DFT results

Ti4InAlN2 [#187] was studied in r2SCAN meta-GGA, where its average QTAIM atomic volume of Ti equals 10.3 Å^3, its average QTAIM atomic volume of In equals 24.0 Å^3, its average QTAIM atomic volume of Al equals 21.4 Å^3 and its average QTAIM atomic volume of N equals 11.5 Å^3.